formula & symmetry & system & method & result \\
\hline
BaCa$_2$Zn$_2$Cd$_2$ & R-3m & - & GGA-PBEsol & density of states within about 0.4 eV of the Fermi level 0.778 states/eV per atom \\
Ca4Co3Ir3Pb2 & R-3m & 1 + 1 superlattice & BEEF-vdW & density of states within about 0.4 eV of the Fermi level 0.963 states/eV per atom; spin polarisation near the Fermi level -32.89 %; largest spin moment on one atom 1.272 μB \\
Ta3Ti3Ge2 & R32 & 1 + 1 superlattice & SCAN+rVV10 & density of states within about 0.4 eV of the Fermi level 1.154 states/eV per atom \\
Sb & I4$_1$/amd & - & rSCAN & density of states within about 0.4 eV of the Fermi level 0.530 states/eV per atom \\
In$_2$Al$_2$N$_3$P & R3m & - & MGGAC & density of states within about 0.4 eV of the Fermi level 0.138 states/eV per atom \\
VPdPt & Pmmm & periodic 1/1 multilayer & GGA-PBEsol & density of states within about 0.4 eV of the Fermi level 0.761 states/eV per atom; shear modulus (Hill average) 112.4 GPa; Young's modulus (Hill average) 293.6 GPa; Poisson's ratio (Hill average) 0.306; longitudinal speed of sound in a polycrystal 5.368 km/s; transverse speed of sound in a polycrystal 2.840 km/s \\
Cr$_3$Fe$_3$N$_2$ & P312 & periodic 2/2 multilayer & mBEEF & density of states within about 0.4 eV of the Fermi level 0.771 states/eV per atom; spin polarisation near the Fermi level -8.91 %; largest spin moment on one atom 2.391 μB \\
Co2HfSiGe & I4mm & 1 + 1 superlattice & BEEF-vdW & density of states within about 0.4 eV of the Fermi level 0.631 states/eV per atom \\
Mo$_2$FeCoIr$_4$ & Pmmm & periodic 1/1 multilayer & WC & density of states within about 0.4 eV of the Fermi level 0.883 states/eV per atom \\
NbMoSe4 & R3m & 2 + 2 superlattice & r2SCAN+D3(BJ) & density of states within about 0.4 eV of the Fermi level 0.378 states/eV per atom \\
FeRuN$_4$ & P2$_1$2$_1$2 & periodic 2/2 multilayer & WC & density of states within about 0.4 eV of the Fermi level 0.739 states/eV per atom \\
B2 RhGa & Pm-3m & - & vdW-DF-cx & density of states within about 0.4 eV of the Fermi level 0.453 states/eV per atom \\
Ti$_2$W$_4$MnCo & P-4m2 & periodic 1/1 multilayer & vdW-DF2 & density of states within about 0.4 eV of the Fermi level 0.801 states/eV per atom; spin polarisation near the Fermi level 6.22 %; largest spin moment on one atom 0.496 μB \\
YGa$_2$Sb & P4/mmm & - & HSE & density of states within about 0.4 eV of the Fermi level 0.315 states/eV per atom \\
Ru2NiPt8Au & Pmm2 & 2 + 2 superlattice & r²SCAN & density of states within about 0.4 eV of the Fermi level 1.043 states/eV per atom; spin polarisation near the Fermi level -2.23 %; largest spin moment on one atom 1.634 μB \\
NbPtSi & Pnma & - & BEEF-vdW & density of states within about 0.4 eV of the Fermi level 0.572 states/eV per atom \\